We ran r²SCAN-D4//ωB97X-D3(BJ) on the gas-phase dissociative electron attachment e⁻ + Sb(OH)3 → Sb(OH)2⁻ + OH (remark: not checked against measurements) and found that its thermochemical threshold E$_{th}$(0 K) is 2.79 eV.
When F atom elimination from TaH$_2$F upon gas-phase electron capture to leave the TaH$_2$⁻ anion is calculated with B2GP-PLYP-D3(BJ)//ωB97X-D3(BJ) (remark: not checked against measurements; a ground state's spin is unsure; spin-contaminated), the thermochemical threshold E$_{th}$(0 K) is 6.10 eV.
We ran ωB97M-V//ωB97X-D3(BJ) on the gas-phase dissociative ionization e⁻ + Ru(iPrCp) → Ru + iPrCp⁺ (rearranged) + 2 e⁻ (remark: not checked against measurements; an atom's spin-orbit lowering may be too small) and found that its thermochemical threshold E$_{th}$(0 K) is 10.35 eV.
When the gas-phase dissociative electron attachment e⁻ + TeH(SH) → TeH⁻ + SH is calculated with CCSD(T)//ωB97X-D3(BJ) (remark: not checked against measurements), the thermochemical threshold E$_{th}$(0 K) is 0.07 eV.
When the gas-phase dissociative electron attachment e⁻ + AsHI → AsI⁻ + H is calculated with ωB97M-V//ωB97X-D3(BJ) (remark: not checked against measurements), the thermochemical threshold E$_{th}$(0 K) is 1.22 eV.
When the fragmentation of an isolated Ir(C$_2$H$_4$)$_2$ molecule into Ir(C$_2$H$_4$)⁻ and C$_2$H$_4$ upon electron attachment is calculated with CCSD(T)//ωB97X-D3(BJ) (remark: not checked against measurements; a ground state's spin is unsure), the thermochemical threshold E$_{th}$(0 K) is 1.30 eV.
We ran ωB97M-V//ωB97X-D3(BJ) on the gas-phase dissociative electron attachment e⁻ + SiMe2(nPr) → SiMe(nPr) + CH3⁻ (remark: not checked against measurements) and found that its thermochemical threshold E$_{th}$(0 K) is 2.51 eV.
We ran r²SCAN-D4//ωB97X-D3(BJ) on the reaction InFBr$_2$(g) + e⁻ → InBr$_2$⁺(g) + F(g) + 2e⁻ (remark: not checked against measurements) and found that its thermochemical threshold E$_{th}$(0 K) is 12.33 eV.
When the reaction WF$_4$(OH)(g) + e⁻ → WF$_4$(g) + OH⁺(g) + 2e⁻ is calculated with B2GP-PLYP-D3(BJ)//ωB97X-D3(BJ) (remark: not checked against measurements), the thermochemical threshold E$_{th}$(0 K) is 16.94 eV.
We ran ωB97M-V//ωB97X-D3(BJ) on the gas-phase dissociative ionization e⁻ + GeH3(SiMe3) → GeH2(SiMe3)⁺ + H + 2 e⁻ (remark: not checked against measurements) and found that its thermochemical threshold E$_{th}$(0 K) is 10.25 eV.
When S atom elimination from PtS$_2$ upon gas-phase electron capture to leave the PtS⁻ anion is calculated with ωB97M-V//ωB97X-D3(BJ) (remark: not checked against measurements; spin-contaminated), the thermochemical threshold E$_{th}$(0 K) is 1.12 eV.
We ran CCSD(T)//ωB97X-D3(BJ) on F⁺ fragment ion production via e⁻ + GaF$_3$ → GaF$_2$ + F⁺ + 2e⁻ in the gas phase (remark: not checked against measurements) and found that its thermochemical threshold E$_{th}$(0 K) is 22.58 eV.
We ran r²SCAN-D4//ωB97X-D3(BJ) on the gas-phase dissociative electron attachment e⁻ + MoO(OH)2 → MoO(OH) + OH⁻ (remark: not checked against measurements; a ground state's spin is unsure) and found that its thermochemical threshold E$_{th}$(0 K) is 2.73 eV.
We ran B2GP-PLYP-D3(BJ)//ωB97X-D3(BJ) on the gas-phase dissociative ionization e⁻ + B(CH2Ph)Cl2 → B(CH2Ph)Cl⁺ (rearranged) + Cl + 2 e⁻ (remark: not checked against measurements) and found that its thermochemical threshold E$_{th}$(0 K) is 11.36 eV.
When the gas-phase dissociative ionization e⁻ + MoCp2(OH)2 → MoCp(OH)2 + Cp⁺ + 2 e⁻ is calculated with ωB97M-V//ωB97X-D3(BJ) (remark: not checked against measurements; a ground state's spin is unsure), the thermochemical threshold E$_{th}$(0 K) is 10.64 eV.
When the gas-phase dissociative ionization e⁻ + C6H5F → Ph⁺ + F + 2 e⁻ (parent molecule: fluorobenzene) is calculated with r²SCAN-D4//ωB97X-D3(BJ), the thermochemical threshold E$_{th}$(0 K) is 13.55 eV.